crystal	space group	method	theoretical band gap [eV]
GaAgBr4	C2/m	PBE+D3	1.01
SnGe2O6	C2	r²SCAN	3.26